Q: What does DFT-LDA give for Hg8SSe4Te3 [P3m1, no. 156] (remark: doubtful: it includes the strain energy of another functional's geometry)?
A: The ΔHf is -0.12 eV per atom.

Task: estimate the PBE+D3(BJ) result for SnPtS4 [P2/m, no. 10].
Answer: ΔHf -0.52 eV per atom

Task: estimate the DFT-LDA result for Nb7NiSi8 [Pm, no. 6] (remark: doubtful: it includes the strain energy of another functional's geometry).
Answer: ΔHf -0.54 eV per atom

Q: What does SCAN give for BaHgAs [P63/mmc, no. 194] (remark: doubtful: it includes the strain energy of another functional's geometry)?
A: The ΔHf is -0.80 eV per atom.

Task: estimate the PBE+D3(BJ) result for TiMo3S8 [P-6m2].
Answer: ΔHf -1.06 eV per atom

Task: estimate the DFT (PBEsol) result for Mg5ZnO6 [P-3m1, no. 164].
Answer: ΔHf -2.58 eV per atom

Task: estimate the DFT (PBE) result for Zr2NbC3 [Immm, no. 71].
Answer: ΔHf -0.84 eV per atom

Q: What does rev-vdW-DF2 give for Pb2Si3C3Sn2 [R3m]?
A: The ΔHf is 0.36 eV per atom.

Q: What does DFT (PBEsol) give for Cs2CuScCl6 [P-3m1, no. 164]?
A: The ΔHf is -1.85 eV per atom.

Q: What does DFT (PBEsol) give for SnPbZrTiO6 [Pmm2]?
A: The ΔHf is -2.44 eV per atom.

Q: What does PBE+U give for BaV3O7 [Pmmn, no. 59]?
A: The ΔHf is -2.71 eV per atom.

Q: What does MACE-MPA-0 (machine-learned potential) give for Cu2InGaO4 [C2/m]?
A: The ΔHf is -1.35 eV per atom.